First-principles data

Within PBEsol, orthorhombic PdSn (+1.5% strain along [100], no Poisson relaxation) is found to have a density of states within about 0.2 eV of the Fermi level of 0.244 states/eV per atom, an energy relative to the unstrained cell of 2.096 meV/atom and a uniaxial stress, positive in tension of 2.399 GPa.
Co2PdSiO4 (Fmm2) (-3% biaxial strain in the (001) plane) was studied in r2SCAN, where its volume equals 11.5 Å³ per atom.
Within PBEsol, Cu3AsS3Se (Amm2) is found to have a volume of 18.5 Å³ per atom.
Mg2Co2Pb (P4/mbm) was studied in SevenNet-l3i5 (machine-learned potential) (remark: doubtful: it relaxed to a cell whose proportions differ from the given one's by over 8%), where its lowest optical phonon at the zone centre (negative if imaginary) equals 27.09 cm⁻¹.